DFT results

| formula | space group | case | method | remark | me* [mₑ] |
|---|---|---|---|---|---|
| ordered Mg0.25Zn0.75CN2 | R-3m, no. 166 | - | DFT-PBEsol | - | 0.64 |
| MnZnGa4O8 | F-43m, no. 216 | - | DFT-r2SCAN | - | 0.25 |
| Na3LiNpO5 | Cm, no. 8 | - | HISS | doubtful | 3.58 |
| ordered Tl2Zn0.5Hg0.5SnS4 | P2, no. 3 | - | DFT-PBEsol | - | 0.63 |
| ordered Mg0.25Zn0.5Cd0.25O | Pmmm, no. 47 | - | MS-B86bl | - | 0.18 |
| Rb2Co2NiS4 | Fmmm, no. 69 | - | r2SCAN+rVV10 | doubtful | 1.03 |
| BaTl2Mo2O8 | R-3m, no. 166 | - | DFT-r2SCAN | - | 1.61 |
| Cs2AgRhF6 | Fm-3m | - | r2SCAN+SOC | - | 0.88 |
| HfSeH2 | R-3m, no. 166 | free-standing 2D crystal, 2 layers thick | TASK | - | 0.76 |
| ordered Mg0.25Cd0.5Hg0.25Te | I-4, no. 82 | - | SCAN+rVV10 | - | 0.08 |
| Mg3Sn5O8 | P4mm, no. 99 | - | DFT (LDA) | - | 0.55 |
| V2CdCl6 | C2/m, no. 12 | free-standing 2D crystal, thickness 1 layer | r2SCAN+rVV10 | not the ground state | 0.78 |